Calculated properties

Formula, Symmetry, Case, Functional, Cell length a [angstrom], Unit cell dimension c [angstrom], Theoretical density [g/cm^3], Average nearest-neighbor distance [angstrom], Minimum first-shell distance around Se [angstrom], Maximum first-shell bond length around selenium [angstrom]
PbZn₄Se₅, "I4/mmm, No. 139", at p = 6 GPa, PBEsol, 3.814, 26.32, 7.489, 2.548, 2.500, 2.832